HSE06 on r2SCAN geometries run on amorphous InGaZnO4 of low density (5.24 g/cm³), H atom (neighbours In at 1.79 Å (which has 4 O), Zn at 2.22 Å (4 O), In at 2.27 Å (5 O); nearest O at 2.59 and 2.74 Å) at an O vacancy holding two H (charge +2; as one H on metal and a hydroxyl; the missing O was bonded to 2 In and 2 Zn; nearest metals In at 2.0 Å, In at 2.2 Å, Zn at 2.2 Å, Zn at 2.3 Å and Ga at 3.4 Å) (remark: such values missed their lab check, which had only other elements; a learned potential made the glass) finished: ²H QCC (C_Q) = 0.051 MHz, quadrupolar asymmetry parameter ηQ = 0.24